Q: What does PET-OMat-S (machine-learned potential) give for GaMnSi(110) surface in I4/mmm (8.3 Å thick)?
A: The E<sub>surf</sub> is 1.53 J/m².

Task: estimate the HSE result for Nb<sub>4</sub>Ta<sub>3</sub>(110) surface in I4/mmm (11.6 Å thick).
Answer: workfunction 4.79 eV

Task: estimate the HSE result for the (101) surface of V2MoO6 in P42/mnm (8.1 Å film).
Answer: IP 5.61 eV

Task: estimate the SOGGA11 result for Hf2Ti3Al2C3 in R3m.
Answer: density of states N(E) averaged over approximately E<sub>F</sub> ± 0.4 eV 0.338 states/eV per atom